Formula, Symmetry, Theory, Result
Li4DyTm3S8, R-3m, r2SCAN meta-GGA, electron mass (in the ab plane) 0.47 m_e; electron mass (along c) 0.60 m_e
AcCrSbO6, Cc, r2SCAN+U, electron mass (at 24° from [101]) 5.7 m_e
C12H8CuN4S2, C2/c, r2SCAN+rVV10, electron mass (at 17° from the normal to the ab plane) 41 m_e
CuCm2(SO4)2(TeO3)2, P-1, r2SCAN meta-GGA, electron mass (at 15° from [11−1]) 31 m_e
C18H18O2, P-1, r2SCAN+rVV10, electron mass (along a) 2.3 m_e
VCa4F10, C2/m, r2SCAN+U, electron mass (along b) 2.1 m_e
Au2PtF8, P21/c, r2SCAN meta-GGA, electron mass (along b) 2.1 m_e; electron mass (at 11° from the normal to the ab plane) 2.8 m_e; electron mass (at 11° from a) 9.4 m_e
V3OF11, P21, r2SCAN+U+rVV10, electron mass (along b) 16 m_e; electron mass (at 2° from a) 18 m_e
Na2AgUS4, P2/m, r2SCAN meta-GGA, electron mass (at 3° from a) 6.8 m_e; electron mass (along b) 10 m_e; electron mass (at 3° from the normal to the ab plane) 17 m_e
C6H10Cl4N2Pt, P21/c, r2SCAN+rVV10, electron mass (along b) 13 m_e; electron mass (at 17° from [10−1]) 31 m_e
InScPbBr6, P312, r2SCAN+rVV10, electron mass (in the ab plane) 14 m_e; electron mass (along c) 2.5 m_e
RbSb4F13, I4/m, r2SCAN+rVV10, electron mass (in the ab plane) 2.4 m_e; electron mass (along c) 1.1 m_e
Zn2Te4O10, Pnma, r2SCAN meta-GGA, electron mass (along b) 1.0 m_e; electron mass (along a) 1.3 m_e; electron mass (along c) 7.9 m_e
C12H10ClN3O4, P-1, r2SCAN+rVV10, electron mass (at 11° from b) 8.7 m_e; electron mass (at 11° from the normal to the bc plane) 15 m_e
KGe2N3, Cmc21, r2SCAN meta-GGA, electron mass (along c) 0.24 m_e; electron mass (along b) 0.26 m_e; electron mass (along a) 0.29 m_e
LiCsB2Cl8, R-3, r2SCAN+rVV10, electron mass (in the ab plane) 1.4 m_e; electron mass (along c) 9.5 m_e
HoDyGeCl2, P3m1, r2SCAN+rVV10, electron mass (in the ab plane) 0.21 m_e; electron mass (along c) 0.95 m_e
VIn2O5, Cmcm, r2SCAN+U, electron mass (along a) 2.4 m_e; electron mass (along c) 11 m_e
ZnIn2TeS3, P2/m, r2SCAN+rVV10, electron mass (along b) 0.21 m_e; electron mass (at 6° from a) 0.28 m_e; electron mass (at 6° from the normal to the ab plane) 0.29 m_e
AuHgKSe2, P2/c, r2SCAN+rVV10, electron mass (at 2° from [101]) 0.29 m_e; electron mass (at 3° from [10−1]) 0.59 m_e; electron mass (along b) 1.7 m_e
SnSb2O6, P-31m, r2SCAN meta-GGA, electron mass (in the ab plane) 0.40 m_e; electron mass (along c) 0.38 m_e
CuSm2FrS4, Cmcm, r2SCAN+rVV10, electron mass (along a) 0.30 m_e; electron mass (along b) 1.0 m_e; electron mass (along c) 1.6 m_e
KB3N2H12, Cmcm, r2SCAN meta-GGA, electron mass (along a) 0.51 m_e; electron mass (along b) 1.1 m_e; electron mass (along c) 1.1 m_e
CaRbAsO4, Cmcm, r2SCAN meta-GGA, electron mass (along a) 0.43 m_e; electron mass (along c) 0.49 m_e; electron mass (along b) 0.50 m_e
orthorhombic silicon diphosphide, Pnma, r2SCAN+rVV10, electron mass (along b) 0.16 m_e; electron mass (along a) 1.4 m_e; electron mass (along c) 3.1 m_e
In2MnNa2O6, C2/m, r2SCAN+U, electron mass (along b) 4.0 m_e; electron mass (at 18° from the normal to the bc plane) 10 m_e; electron mass (at 18° from c) 15 m_e
Na3AgN4O12, R32, r2SCAN meta-GGA, electron mass (in the ab plane) 1.5 m_e; electron mass (along c) 5.2 m_e
AlHgSeBr, P3m1, r2SCAN+rVV10, electron mass (in the ab plane) 0.28 m_e; electron mass (along c) 0.62 m_e
CoAgO3, P-1, r2SCAN+U, electron mass (at 14° from [10−1]) 1.4 m_e; electron mass (at 14° from the normal to the ac plane) 2.2 m_e; electron mass (at 5° from [101]) 2.6 m_e
Cd2SrSb2, P-3m1, r2SCAN+rVV10, electron mass (in the ab plane) 0.095 m_e; electron mass (along c) 2.3 m_e
CrB6H16, P-1, r2SCAN+rVV10, electron mass (at 10° from b) 1.8 m_e; electron mass (at 23° from a) 8.5 m_e; electron mass (at 17° from [111]) 25 m_e
ZnFe3P4O14, P21/c, r2SCAN+U, electron mass (at 9° from the normal to the bc plane) 0.72 m_e; electron mass (across that direction) 0.62 m_e